Calculated properties

With ωB97M-V/SMD//B3LYP-D4 with 12 explicit outer waters, we obtain for [Ti(NH2OH)(H2O)5]³⁺ dissolved in water (octahedral, doublet, ligand bound by 1 O on N, protonated at amine N; ligand, in any protonation state: hydroxylamine) a total intrinsic atomic orbital charge on the outer waters of 0.73 e. Calculations on aqueous [CeF3(OH)(H2O)3]⁻ (capped octahedral, doublet) with ωB97M-V/SMD//B3LYP-D4 with 12 explicit outer waters yield a total intrinsic atomic orbital charge on the outer waters of -0.22 e. With ωB97M-V/SMD//B3LYP-D4 with 12 explicit outer waters, we obtain for [VOF2(OH)2]²⁻ in aqueous solution (TBPY-5, S = 1/2) a total intrinsic atomic orbital charge on the outer waters of -0.59 e. Calculations on [Mg(C2O4)(OH)(H2O)3]⁻(aq) (octahedral, singlet, ligand bound by 2 carboxyl O; ligand, in any protonation state: oxalate) with ωB97M-V/SMD//B3LYP-D4 with 12 explicit outer waters yield a total intrinsic atomic orbital charge on the outer waters of -0.30 e.